DFT results

| Crystal | Space group | Theory | Result |
|---|---|---|---|
| Mn2N2Sr | P-3m1, no. 164 | DFT (r2SCAN) | calculated band gap 0.29 eV |
| SbSeI | P3m1 | r2SCAN with spin-orbit coupling | valley splitting at the valence band maximum (r2SCAN) 0.000 meV |